Computed values

- reaction 2 Al(CH3)3(g) + MoO2I2(g) → Mo(s) + 2 AlI(g) + 2 CO(g) + H2(g) + 4 CH4(g): ωB97M-V with measured sublimation enthalpies (remark: this method missed its lab check) ΔH(298 K) of reaction 0.82 eV
- reaction Ru(CH3)Cp(CO)2(g) + 6 HCOOH(g) → Ru(s) + 14 CO(g) + 10 H2(g): ωB97M(2) with measured sublimation enthalpies (remark: the same calculation in ωB97M-V missed its lab check) ΔH(298 K) of reaction 10.12 eV
- reaction RhH(CO)4(g) + 9/4 O2(g) → Rh(s) + 4 CO2(g) + 1/2 H2O(g): ωB97M(2) with measured sublimation enthalpies (remark: the same calculation in ωB97M-V missed its lab check) ΔH(298 K) of reaction -11.49 eV